Simulation summary

At the r2SCAN+rVV10 level, a-Sn21Si9.8In3O66.2 (remark: a learned potential made the glass) shows a density of 5.337 g/cm3, an elastic modulus (E) of 98.4 GPa, a mean cationic coordination number ⟨CN⟩ of 5.31, an avg. bond length of 1.975 angstrom and a formation energy per atom (E_form) of -2.05 eV/atom.

At the r2SCAN meta-GGA level, a-NiTiN (atomic ratio Ni:Ti:N = 55:6:39) (remark: a learned potential made the glass) shows a density of 6.074 g/cm3, a CN_avg of 7.84, an avg. bond length of 2.282 angstrom and a formation energy per atom (E_form) of 0.00820 eV/atom.

According to r2SCAN+rVV10, a-In30.1Zn6.4Mg5.9O57.5 (remark: a learned potential made the glass) has a density of 6.353 g/cm3, an elastic modulus (E) of 108 GPa, a mean cationic coordination number ⟨CN⟩ of 5.23, an avg. bond length of 2.121 angstrom and a formation energy per atom (E_form) of -1.87 eV/atom.

According to r2SCAN+rVV10, amorphous Si78Mg13Al9 oxide (remark: a learned potential made the glass) has a density of 2.448 g/cm3, an elastic modulus (E) of 80.3 GPa, a mean cationic coordination number ⟨CN⟩ of 4.10, an avg. bond length of 1.693 angstrom and a formation energy per atom (E_form) of -2.97 eV/atom.

At the r2SCAN+rVV10 level, a-GeSe2S2 (remark: a learned potential made the glass) shows a density of 3.312 g/cm3, an elastic modulus (E) of 11.9 GPa, a CN_avg of 2.40, an avg. bond length of 2.277 angstrom and a formation energy per atom (E_form) of -0.116 eV/atom.

According to r2SCAN+rVV10, amorphous Ta46Ti31W23 oxide (remark: a learned potential made the glass) has a density of 6.065 g/cm3, an elastic modulus (E) of 69.8 GPa, a mean cationic coordination number ⟨CN⟩ of 5.33, an avg. bond length of 1.915 angstrom and a formation energy per atom (E_form) of -2.86 eV/atom.

At the r2SCAN+rVV10 level, a-Zr12.7Al12Hf10.6O64.7 (remark: a learned potential made the glass) shows a density of 6.229 g/cm3, an elastic modulus (E) of 144 GPa, a mean cationic coordination number ⟨CN⟩ of 5.84, an avg. bond length of 2.039 angstrom and a formation energy per atom (E_form) of -3.53 eV/atom.

At the r2SCAN+rVV10 level, a-Hf21.5La10.4Ta2.8O65.4 (remark: a learned potential made the glass) shows a density of 8.230 g/cm3, an elastic modulus (E) of 114 GPa, a mean cationic coordination number ⟨CN⟩ of 6.50, an avg. bond length of 2.224 angstrom and a formation energy per atom (E_form) of -3.70 eV/atom.

According to r2SCAN+rVV10, a-Si26.4Zr4.1Al3.4O66.1 (remark: a learned potential made the glass) has a density of 2.644 g/cm3, an elastic modulus (E) of 73.2 GPa, a mean cationic coordination number ⟨CN⟩ of 4.21, an avg. bond length of 1.701 angstrom and a formation energy per atom (E_form) of -3.04 eV/atom.

According to r2SCAN+rVV10, a-Al26.3La12.3Hf2.6Zr2.6O31.4N24.7 (remark: a learned potential made the glass) has a density of 4.921 g/cm3, an elastic modulus (E) of 126 GPa, a mean cationic coordination number ⟨CN⟩ of 4.97, an avg. bond length of 2.137 angstrom and a formation energy per atom (E_form) of -2.52 eV/atom.

According to r2SCAN+rVV10, a-Hf17.5Sc13.1La5.8O63.5 (remark: a learned potential made the glass) has a density of 7.153 g/cm3, an elastic modulus (E) of 127 GPa, a mean cationic coordination number ⟨CN⟩ of 6.26, an avg. bond length of 2.174 angstrom and a formation energy per atom (E_form) of -3.77 eV/atom.

According to r2SCAN+rVV10, a-In21.5Sn11Zn6.7O60.9 (remark: a learned potential made the glass) has a density of 6.670 g/cm3, an elastic modulus (E) of 112 GPa, a mean cationic coordination number ⟨CN⟩ of 5.54, an avg. bond length of 2.113 angstrom and a formation energy per atom (E_form) of -1.76 eV/atom.

At the r2SCAN+rVV10 level, a-Si30.1Al7.1B2.4O32.6N27.8 (remark: a learned potential made the glass) shows a density of 2.781 g/cm3, an elastic modulus (E) of 156 GPa, a mean cationic coordination number ⟨CN⟩ of 3.97, an avg. bond length of 1.701 angstrom and a formation energy per atom (E_form) of -2.02 eV/atom.

According to a learned potential, amorphous Si17Ga6Te43.9Se33.1 has a density of 4.377 g/cm3, a number density of 28.93 atoms/nm³ and a ⟨CN⟩ of 2.534.

At the r2SCAN+rVV10 level, a-Sn22.8Ga9.8Zn3.6O63.8 (remark: a learned potential made the glass) shows a density of 6.202 g/cm3, an elastic modulus (E) of 123 GPa, a mean cationic coordination number ⟨CN⟩ of 5.41, an avg. bond length of 2.022 angstrom and a formation energy per atom (E_form) of -1.79 eV/atom.

According to r2SCAN+rVV10, a-GeAsTe (atomic ratio Ge:As:Te = 32:24:44) (remark: a learned potential made the glass) has a density of 5.319 g/cm3, an elastic modulus (E) of 27.1 GPa, a CN_avg of 2.90, an avg. bond length of 2.607 angstrom and a formation energy per atom (E_form) of 0.0725 eV/atom.

According to a learned potential, a-AsTeSe (atomic ratio As:Te:Se = 35:27.3:37.7) has a density of 4.754 g/cm3, a number density of 31.52 atoms/nm³ and a ⟨CN⟩ of 2.396.

According to r2SCAN meta-GGA, FeSiB amorphous alloy (atomic ratio Fe:Si:B = 65:10:25) (remark: a learned potential made the glass) has a density of 6.840 g/cm3, a CN_avg of 11.9, an avg. bond length of 2.429 angstrom and a formation energy per atom (E_form) of -0.0436 eV/atom.

At the r2SCAN+rVV10 level, amorphous Ta62Y38 oxide (remark: a learned potential made the glass) shows a density of 7.012 g/cm3, an elastic modulus (E) of 92.6 GPa, a mean cationic coordination number ⟨CN⟩ of 6.07, an avg. bond length of 2.113 angstrom and a formation energy per atom (E_form) of -3.35 eV/atom.

According to r2SCAN+rVV10, a-Si19.9Zr8.2Al6.2O65.6 (remark: a learned potential made the glass) has a density of 3.035 g/cm3, an elastic modulus (E) of 77.2 GPa, a mean cationic coordination number ⟨CN⟩ of 4.41, an avg. bond length of 1.789 angstrom and a formation energy per atom (E_form) of -3.12 eV/atom.

At the r2SCAN+rVV10 level, a-Hf20.5La8.3Sr4Si3.2O64 (remark: a learned potential made the glass) shows a density of 7.467 g/cm3, an elastic modulus (E) of 102 GPa, a mean cationic coordination number ⟨CN⟩ of 6.31, an avg. bond length of 2.242 angstrom and a formation energy per atom (E_form) of -3.65 eV/atom.

At the r2SCAN+rVV10 level, a-Zr16.7Ta12.6Lu2.2O68.4 (remark: a learned potential made the glass) shows a density of 6.747 g/cm3, an elastic modulus (E) of 109 GPa, a mean cationic coordination number ⟨CN⟩ of 6.14, an avg. bond length of 2.080 angstrom and a formation energy per atom (E_form) of -3.38 eV/atom.

According to r2SCAN meta-GGA, CoFeB amorphous alloy (atomic ratio Co:Fe:B = 38:38:24) (remark: a learned potential made the glass) has a density of 7.745 g/cm3, a CN_avg of 12.2, an avg. bond length of 2.419 angstrom and a formation energy per atom (E_form) of -0.0114 eV/atom.

According to r2SCAN meta-GGA, CoNbHf amorphous alloy (atomic ratio Co:Nb:Hf = 68:18:14) (remark: a learned potential made the glass) has a density of 10.10 g/cm3, a CN_avg of 12.4, an avg. bond length of 2.678 angstrom and a formation energy per atom (E_form) of -0.0144 eV/atom.